Task: estimate the r2SCAN result for hexagonal Y(OH)3 (space group #176).
Answer: hole-polaron mass m_pol 4.3 m_e

Q: What does r2SCAN give for tetragonal scheelite LuNbO4?
A: The hole-polaron mass m_pol is 8.6 m_e.

Task: estimate the r2SCAN result for Bi2O2S (space group #164).
Answer: hole-polaron mass m_pol 1.8 m_e

Q: What does r2SCAN give for BaGaAsO (space group #186)?
A: The hole-polaron mass m_pol is 0.70 m_e.

Task: estimate the r2SCAN result for SrYCuS3 (space group Cmcm).
Answer: hole-polaron mass m_pol 1.5 m_e

Q: What does r2SCAN give for Y3BiO7 (space group #63)?
A: The hole-polaron mass m_pol is 5.3 m_e.

Q: What does r2SCAN+rVV10 and r2SCAN give for CuPSe4 (space group #15)?
A: The hole-polaron mass m_pol is 1.6 m_e.

Q: What does r2SCAN give for HgBeS2 (space group I-42d)?
A: The hole-polaron mass m_pol is 1.0 m_e.